Within DFT-PBEsol, Pd₃Pt₃SiGe₂ (Pm) is found to have a mean separation ⟨d⟩ between germanium and its 9 closest neighbors of 2.602 Å and a mean separation ⟨d⟩ between silicon and its 9 closest neighbors of 2.544 Å.